DFT-PBE gives Sn3Ge (P-4m2) (-2.4% biaxial strain in the (001) plane, other dimensions held) a DOS within ~0.2 eV of EF of 0.076 states/eV per atom, a strain energy of 11.62 meV per atom and a mean in-plane stress σ∥ (positive = tensile) of -2.454 GPa. DFT (LDA) predicts that Ca2 Mo1 O6 Ti1 (#225) (remark: doubtful: it includes the strain energy of another functional's geometry) has a ΔEf of -3.1 eV atom⁻¹. DFT-PBEsol gives In4 P3 Sb1 (#160) a lowest Γ-point phonon frequency excluding acoustic modes (imaginary reported as negative) of 29.91 cm-1. rev-vdW-DF2 predicts that Cl1 N1 Sb4 (#156) has an average volume per atom of 24 Å^3/atom. SevenNet-0 (machine-learned potential) gives Hf1 O8 Si1 Sn1 Ti1 (#119) (at 4 GPa) an average volume per atom of 11 Å^3/atom. rev-vdW-DF2 gives ZrSnS4 (C2/m) a ΔEf of -1.0 eV atom⁻¹. MACE-MPA-0+D3(BJ) (machine-learned potential) gives Mg1 O3 Zn2 (#186) an average volume per atom of 12 Å^3/atom. PBE+U predicts that Co1 F6 K2 Ni1 (#225) has a ΔEf of -2.7 eV atom⁻¹. DFT-PBEsol predicts that Li2 Nb1 O6 Ta1 (#146) (-2.25% biaxial strain in the (11-20) plane) has an average volume per atom of 10 Å^3/atom. DFT-PBE gives Co1 Fe3 Ni4 Pt4 (#25) a DOS within ~0.4 eV of EF of 0.928 states/eV per atom, a spin polarization near the Fermi level of -52.78 % and a largest local spin magnetic moment μ_spin of 3.078 Bohr magnetons. rev-vdW-DF2 gives Cl3 Ge1 I3 In1 Tl1 (#160) (-3% biaxial strain in the (0001) plane) a strain energy of 7.651 meV per atom and a mean in-plane stress σ∥ (positive = tensile) of -1.253 GPa. DFT-r2SCAN predicts that HfRu2NiSi4 (Pm) (+1% uniaxial strain along [001], other dimensions held) has an average nearest-neighbor distance ⟨dNN⟩ of 2.365 Å, a shortest Ru–neighbor distance in the first coordination shell of 2.440 Å and a maximum distance from Ru to its first-shell neighbors of 3.074 Å. DFT (LDA) gives Br3 P1 (#173) a C13 of 19.19 GPa, a C33 of 31.02 GPa, a C44 of 14.51 GPa and a Voigt-Reuss-Hill Poisson ratio ν_VRH of 0.287. HSE06@PBE gives Cd1 Te2 Zn1 (#160) (+3.38% shear strain between [1-100] and [11-20]) a calculated bandgap of 1.4 eV. PET-OMAD-S (machine-learned potential) predicts that Al5 In1 Sb6 (#157) has a ΔEf of -0.1 eV atom⁻¹. DFT-r2SCAN predicts that As1 Na3 (#225) (-1.5% uniaxial strain along [110]) has a lowest Γ-point phonon frequency excluding acoustic modes (imaginary reported as negative) of 94.36 cm-1.